At the DFT-r2SCAN level, a near-interface H-decorated P_C defect in the polar-face SiO2/4H-SiC stack (3.8 Å into the 4H-SiC from interface 1, the Si face, (0001), of 4H-SiC against SiO2) (remark: one site in one model; the passivant doesn't stay bonded at the defect; not checked against measurements) shows a binding energy (positive if bound) relative to interstitial H 7.0 Å into the 4H-SiC (Fermi level at the VBM of 4H-SiC) of -0.23 eV, a binding energy (positive if bound) relative to interstitial H 7.0 Å into the 4H-SiC (Fermi level at mid-gap of 4H-SiC) of 0.43 eV and a binding energy (positive if bound) relative to interstitial H 7.0 Å into the 4H-SiC (Fermi level at the CBM of 4H-SiC) of 0.61 eV.
At the CCSD(T)//ωB97X-D3(BJ) level, the gas-phase dissociative ionization e⁻ + BMe2(SiMe3) → BMe(SiMe3) + CH3⁺ + 2 e⁻ (remark: not checked against measurements) shows a thermochemical threshold energy at 0 K of 14.02 eV.
At the r²SCAN on HSE06 geometries level, a fluorine-for-oxygen substitution adjacent to a nitrogen-on-oxygen antisite defect in sinoite (Si2N2O) (charge +1, spin 1/2, about Cs symmetry, nucleus: N with 3 Si at 1.72 to 1.73 Å, 2.76 Å from the atom with the most spin, mean of 2 alike) shows a quadrupole coupling eQVzz/h of ¹⁴N of -1.89 MHz and a net spin on the atom (in its Voronoi cell) of 0.040 electrons.
According to rev-vdW-DF2//r²SCAN+rVV10, the reaction SnH2* → SnH* + H* (decomposition of an adsorbed fragment; the group's H moves to a surface Si atom that is two bonds from its site) bridging the two atoms of one dimer (Si and Si) on otherwise clean Si0.5Ge0.5(001)-(2×1) coherently strained to Si (−2.0% strain) (2.36 nm² cell) (remark: r2SCAN+rVV10 missed its lab check on barriers; may be too high, as neighbouring dimers tilt alike at a saddle; may include a dimer's change of tilt; one random arrangement of the alloy) has an activation barrier of 0.31 eV and a reverse barrier of 1.04 eV.
At the HSE06 on r²SCAN geometries level, an In atom (bonded to 6 O; 2.22 Å from the defect) at an O vacancy (charge +2; the missing O was bonded to 4 In; nearest metals In at 2.2 Å, In at 2.3 Å, In at 2.3 Å, In at 2.5 Å and In at 3.6 Å) in amorphous In-Ga oxide (In:Ga = 2:1) (remark: such values missed their lab check, which had only other elements; a learned potential made the glass) shows a quadrupole coupling C_Q of ¹¹⁵In of 225 MHz.
According to r²SCAN+rVV10, HfO2:K (6.25 cat%) in the monoclinic P21/c phase with compensating V_O on 4.69% of sites (stress-free, one quasi-random Hf30K2O61 cell) (remark: not checked against measurements; the polar phase is strongly distorted) has an energy relative to the polar Pca21 phase of -34.2 meV per formula unit.
At the PBE0-D3(BJ) on r²SCAN+rVV10 geometries level, the reaction Si-O + HCl → Si-Cl + H-O of one molecule with one Si-O bond in amorphous Hf2Si2O5N2 network (at one 1.61 Å bond picked for a low transition state, with the attacked Si bonded to 3 O and 1 N, and the leaving O to 2 Si at an angle of 176° to the bond) (remark: not checked against measurements; a learned potential made the glass; the search is unsure in glasses with a metal) shows an energy of the molecule beside the bond before it reacts (relative to the free gas and the empty glass) of 0.14 eV.
At the DFT-HSE06 level, Ge on La's site next to N on O's site in hexagonal La2O3 (P-3m1) (charge +1, spin 1/2, on the O site with 4 La at a mean 2.39 Å, about C1 symmetry) (remark: this charge is never the stable one) shows a net spin on all the Ge atoms of 0.00 electrons, a net spin on all the La atoms of 0.01 electrons, a net spin on all the N atoms of 0.83 electrons and a net spin on all the O atoms of 0.15 electrons.
According to r²SCAN on r²SCAN+rVV10 geometries, a Si atom (in I3Si; bonded to 3 I, and to N of the surface) of the adsorbed product of the step N-H* + SiI4 → N-SiI3* + HI on β-Si3N4(0001) (6.0 NH2/nm², 6.0 NH/nm²) (coverage 0.67 per nm²) (remark: the product may have lower forms) has a Bader charge of Si (ground state) of 2.32 e, a Bader charge of Si (with the core hole, counting its charge) of 1.18 e and an adsorbate's gain of Bader electrons with the core hole (which overstates the charge transfer) of 0.39.
At the DFT-PBEsol level, antipolar orthorhombic (Pbca) Hf0.5Zr0.5O2 with Er on 6.25% of the cation sites and compensating vacancies on 1.56% of the O sites (clamped to the polar phase's (111) plane at 0% biaxial strain, in its own lowest orientation, one quasi-random Hf15Zr15Er2O63 cell) (remark: not checked against measurements) shows a shortest edge of the pseudocubic cell of 5.027 Å, a middle edge of the pseudocubic cell of 5.088 Å and a longest edge of the pseudocubic cell of 5.243 Å.
At the ωB97M-V//ωB97X-D3(BJ) level, the gas-phase protolysis Mo((CH3)3CN)2Cl2 + N2H4 → Mo((CH3)3CN)2(NH2NH)Cl + HCl shows a Eckart tunneling factor at the highest transition state (100 °C) of 1, a Eckart tunneling factor at the highest transition state (200 °C) of 1, a Eckart tunneling factor at the highest transition state (300 °C) of 1 and a Eckart tunneling factor at the highest transition state (400 °C) of 1.
According to DD-PBE0 on HSE06 geometries, F on O's site next to Ti on Hf's site in HfO2 (Pca21) (charge 0, spin 1/2, on the O site with 3 Hf at a mean 2.10 Å, about C1 symmetry, nucleus: Ti with 6 O at 2.04 to 2.39 Å and 1 F at 2.15 Å, part of the defect and with the most spin) (remark: transition-metal guests' couplings missed their lab check; the electron may be partly the host's own; the orbital term is left out, and may be large) has an axial ⁴⁷Ti hyperfine coupling b (A∥ = a + 2b) of 18.0 MHz.
At the RPBE level, Ru (#225) (in biaxial tension in (110), equal strains in the plane, free along its normal) (remark: past the first instability in r2SCAN) shows a mean in-plane true stress (at 16% biaxial strain) of 38.8 GPa.
According to r²SCAN on r²SCAN+rVV10 geometries, a surface Cu atom (bonded to 8 Cu, and to O of the adsorbate; 0.1 Å above the adsorbate-free surface's top heavy atom) beside intact adsorbed H2O on adsorbate-free Cu (100) facet (coverage 0.99 per nm²) has a Bader charge of Cu (ground state) of 0.16 e and a Bader charge of Cu (with the core hole, counting its charge) of 0.65 e.
At the PBEsol ΔSCF on r²SCAN+rVV10 geometries level, a Mn atom (in CHMnO2; bonded to O, and to 3 O of the surface) of the adsorbed product of the step O-Mn(EtCp)* + HCOOH → O-Mn(O2CH)* + EtCpH (earlier: Mn(EtCp)2 binds at O-H and loses EtCp as EtCpH) on α-cristobalite SiO2(101) surface with 4.9 single silanol groups per nm² (coverage 0.61 per nm²) (remark: not checked against measurements; the product may have lower forms; less sure, as electrons probably drifted into a level that the hole pulls down; about the mean of a spin-split line; less sure for a transition metal in a compound) shows a core-level Mn 2p3/2 binding-energy shift (relative to Mn bonded to 8 C in gaseous Mn(MeCp)(CO)3) of 0.86 eV.
At the CCSD(T)//ωB97X-D3(BJ) level, the gas-phase dissociative ionization e⁻ + SiCl2(NEt2) → SiCl2⁺ + NEt2 + 2 e⁻ (remark: not checked against measurements) shows a thermochemical threshold energy at 0 K of 11.91 eV.
At the LAK on r²SCAN geometries level, an In atom (bonded to 5 O; 3.66 Å from the defect) at an O vacancy (charge 0; the missing O was bonded to 3 In and 1 Zn; nearest metals In at 1.6 Å, In at 2.1 Å, In at 2.4 Å, Zn at 2.7 Å and In at 3.7 Å) in amorphous indium zinc oxide with an atomic In:Zn ratio of 2:1 (remark: such values missed their lab check, which had only other elements; a learned potential made the glass; it may ionize in a larger cell) shows a quadrupole coupling C_Q of ¹¹⁵In of 195 MHz.
According to r²SCAN + T-matrix and Boltzmann transport, an iridium-for-indium substitution in bixbyite In2O3 (#206) (S6-symmetric In site, charge +1, 1 unpaired electron, no free-carrier scattering, 1e20 defects/cm³, 300 K, relaxation-time approximation) (remark: this method missed its lab check on dopants that give free carriers; the defect's scattering is probably a little low; leaves out scattering by the defect's spin or reorientation) has a phonon frequency (below which 50% of the heat is carried) of 1.5 THz and a phonon mean free path (below which 50% of the heat is carried) of 120 nm.
According to r²SCAN-D4/SMD//B3LYP-D4, the aqueous reaction HOCl + H16O2Si10 (SMILES O[Si]1(O)[SiH]2[SiH2][SiH]3[SiH2][SiH]([SiH2]2)[SiH2][SiH]1[SiH2]3) → HCl + H16O3Si10 (SMILES O[Si]1(O)O[SiH]2[SiH2][SiH]3[SiH2][SiH]([SiH2]2)[SiH2][SiH]1[SiH2]3) (undissociated molecules at 1 mol/L in pure water, no explicit solvent) (remark: checked against only a few measurements) has a Gibbs energy of reaction at 25 °C of -426.0 kJ/mol.
At the DFT-HSE06 level, Be on B's site next to C on N's site in BN (F-43m) (in its lowest form at each charge) (remark: the pair may not be bound; not checked against measurements) shows an isotropic principal value of the elastic dipole (positive if it expands the crystal) (charge -2, Fermi level at the valence band top) of 13.5 eV.
According to DFT-r2SCAN, interstitial phosphorus in TaN (#187) (most stable site, P takes a site of N and pushes that atom out, P next to 1 N and 6 Ta, host N displaced off the lattice sites) has a Bader charge of P of -1.03 e and a Bader volume of P of 13.3 Å³.
According to HSE06 on r²SCAN geometries, an O atom (bonded to 3 Ga; 1.46 Å from the defect) at an O vacancy (charge +2; the missing O was bonded to 3 Ga; nearest metals Ga at 1.7 Å, Ga at 2.1 Å, Ga at 2.2 Å, Ga at 2.5 Å and Ga at 3.3 Å) in amorphous indium gallium oxide with an atomic In:Ga ratio of 1:5 (remark: such values missed their lab check; a learned potential made the glass) has a quadrupole coupling C_Q of ¹⁷O of 5.92 MHz.
At the DFT-HSE06 level, the polar Pca2₁ phase of HfO2 with 6.25 cat.% La and 6.25 cat.% V (stress-free, one quasi-random Hf28La2V2O64 cell, single domain, axis 1 the long one and 3 along the polarization as counted from fluorite) (remark: not checked against measurements) shows a piezoelectric constant e31 of -1.67 C/m², a piezoelectric constant e32 of -1.24 C/m², a piezoelectric constant e15 of 0.41 C/m² and a piezoelectric constant e24 of 0.80 C/m².
According to PBE0-D3(BJ)//ωB97X-D3(BJ), the gas-phase dissociative electron attachment e⁻ + IrCp(vtms) → Ir(vtms) + Cp⁻ (vtms: vinyltrimethylsilane) (remark: not checked against measurements) has a thermochemical threshold energy at 0 K of 2.54 eV.